Simulation summary

Crystal	System	Functional	Smallest bonded Al–Ru distance [angstrom]	Al-Ru bond length (max) [angstrom]	Lower end of the Al–Al bond-length range [angstrom]	Al-Al bond length (max) [angstrom]	Bond length between surface Al and adsorbate O [angstrom]
bare RuAl(110)	surface Al atom (bonded to 6 Ru and 2 Al, and to O of the adsorbate; 0.1 Å above the adsorbate-free surface's top heavy atom) beside intact adsorbed hexafluoroacetylacetone (enol), coverage 1.00 per nm²	r2SCAN+rVV10	2.56	2.68	2.93	2.97	1.92